Computed values

compound & symmetry & case & method & result \\
\hline
rhombohedral Na₂YAgI₆ & R3 & neutral Na self-interstitial (Naᵢ), 30-atom cell, μi = μi(pure element) & PBEsol & formation energy E_f -0.2 eV \\
orthorhombic InGaNAs & Pmm2 & neutral Ga self-interstitial (Gaᵢ), simulation box of 32 atoms & PBEsol & near-Fermi-level density of states (DOS, window half-width ≈ 0.4 eV) 0.157 states/eV per atom \\